Calculated properties

When C13H9CoNO5 (Imma) is calculated with r²SCAN+rVV10, the formation energy from the elements is -0.30 eV per atom.
When ZnPt(CN)4 (P42/mcm) is calculated with DFT (r2SCAN), the formation energy from the elements is 0.09 eV per atom.
We ran r²SCAN+rVV10 on CeIn2PuSe4 (P2/m) and found that its formation energy from the elements is -1.38 eV per atom.
When Rb4AgNp3O12 (Im-3m) is calculated with DFT (r2SCAN), the formation energy from the elements is -2.55 eV per atom.